Computed values

According to r²SCAN+rVV10, Cs2Ag2IBr3 (#51) has a magnetic moment of 0.00 Bohr magnetons per atom.
According to r²SCAN, 4H-SiC, doped with 10^20.2 cm⁻³ Al, grown at 2200 °C with anion share 1 has a log10 p (cm^-3) of 19.77, an EA − EV of 0.160 eV, a log10 of the solubility limit in cm⁻³ of 20.65 and a dopant chemical potential relative to saturation of -0.480 eV.